Calculated properties

r²SCAN on HSE06 geometries run on 4H-silicon carbide, O_i, 4H polytype, charge -1, spin 1/2, about Cs symmetry, nucleus: C with 4 Si at 1.89 to 1.90 Å, 3.52 Å from the atom with the most spin, mean of 2 alike (remark: this charge is never the stable one; probably depends on the cell's size; in a test radical the isotropic part was over 25% off the all-electron value) finished: isotropic ¹³C hyperfine coupling constant = 39.1 MHz, axial component b of the carbon-13 hyperfine tensor (A∥ = a + 2b) = 0.13 MHz